DFT-r2SCAN predicts that Ag on Si's site at the 90° Shockley partial in Si in Fd-3m (Burgers vector 1/6⟨112⟩, line along ⟨110⟩, glide plane (111), core structure: glide set, with the double-period reconstruction, one defect per 15.4 Å of line) (remark: not checked against measurements) has a charge transition level ε(+1/0) at the dislocation core, relative to the bulk VBM of 0.12 eV, a charge transition level ε(0/-1) at the dislocation core, relative to the bulk VBM of 0.18 eV, a bulk defect level (+1/0) above Ev of 0.08 eV and a bulk defect level (0/-1) above Ev of 0.55 eV.

DFT-r2SCAN gives Cu on Al's site at the Al core of the 30° Shockley partial in AlSb in F-43m (Burgers vector 1/6⟨112⟩, line along ⟨110⟩, glide plane (111), core structure: glide set, with its core atoms paired along the line, one defect per 17.5 Å of line) (remark: not checked against measurements) a charge transition level ε(0/-2) at the dislocation core, relative to the bulk VBM of 0.95 eV, a bulk defect level (+1/0) above Ev of 0.01 eV, a bulk defect level (0/-1) above Ev of 0.18 eV and a bulk defect level (-1/-2) above Ev of 0.51 eV.

DFT-r2SCAN gives Ge substituting for Si at the C-core basal-plane 30° Shockley partial in SiC in #186 (4H polytype, Burgers vector 1/3⟨1-100⟩, line along ⟨11-20⟩, glide plane (0001), core structure: glide set, with its core atoms paired along the line, one defect per 12.3 Å of line) (remark: not checked against measurements) a charge transition level ε(0/-1) at the dislocation core, relative to the bulk VBM of 1.74 eV.

DFT-r2SCAN predicts that Cu on Ga's site at the threading edge (a-type) dislocation in GaN in P63mc (Burgers vector 1/3⟨11-20⟩, line along [0001], glide plane (1-100), core structure: 8 ring, one defect per 10.4 Å of line) (remark: not checked against measurements) has a charge transition level ε(0/-1) at the dislocation core, relative to the bulk VBM of 1.15 eV, a bulk defect level (+1/0) above Ev of 0.19 eV, a bulk defect level (0/-1) above Ev of 0.92 eV and a bulk defect level (-1/-2) above Ev of 2.29 eV.

HSE06 on r2SCAN geometries gives substitutional Si on the Ga site at the As core of the vacancy Frank partial in GaAs in #216 (partial with b = 1/3⟨111⟩ bounding a (111) stacking fault, ξ ∥ ⟨110⟩, lowest-energy core of those found, 1 defect per 16.0 Å of line length) (remark: not checked against measurements; includes the potential of a charged line, which depends on the cell) a charge transition level ε(+1/-1) at the dislocation core, relative to the bulk VBM of 0.92 eV.

HSE06 on r2SCAN geometries predicts that interstitial Ag at the Te core of the Frank partial of interstitial type in CdTe in #216 (partial with b = 1/3⟨111⟩ bounding a (111) stacking fault, ξ ∥ ⟨110⟩, lowest-energy core of those found, 1 defect per 18.5 Å of line length) (remark: not checked against measurements; includes the potential of a charged line, which depends on the cell) has a charge transition level ε(+1/0) at the dislocation core, relative to the bulk VBM of 0.96 eV and a charge transition level ε(0/-1) at the dislocation core, relative to the bulk VBM of 1.03 eV.

HSE06 on r2SCAN geometries predicts that Si substituting for P at the Ga core of a 90° Shockley partial in GaP in #216 (Burgers vector 1/6⟨112⟩, line along ⟨110⟩, glide plane (111), core structure: glide set, with the double-period reconstruction, one defect per 15.4 Å of line) (remark: not checked against measurements; includes the potential of a charged line, which depends on the cell) has a charge transition level ε(+1/-1) at the dislocation core, relative to the bulk VBM of 1.13 eV.